DFT results

Within r2SCAN+U, CrTi₂F₉ (space group Cm, monoclinic) is found to have a volume of 14.8 Å³/atom.